| Formula | Space group | System | Method | Result |
|---|---|---|---|---|
| Au₃Zn₈ | C2/m | - | PBEsol | density of states N(E) averaged over approximately EF ± 0.4 eV 0.217 states/eV per atom |
| carbon bisulfide | Pbcn | - | r²SCAN+rVV10 | harmonic average of the effective mass of holes over crystal directions 1.165 m0 |
| C12H12Sb2S2 | P-1 | at 3 GPa | r²SCAN+D3(BJ) | theoretical energy gap 1.14 eV |
| CuF₂KPb₂S₂ | P4̄m2 | with the lattice vectors of Pb₂AgCuS₂F₂ | r²SCAN | electron effective mass m* 0.37 m0 |